Simulation summary

Formula & Space group & Theory & Remark & ΔE$_{mix}$ vs. P21/m LaAlO$_{3}$ and P21/m GaAlO$_{3}$ [meV atom⁻¹] \\
\hline
LaGaAl2O6 & P-1 & hybrid DFT (HSE06) & doubtful: the cell and its end members may not have kept one structure & 15.80 \\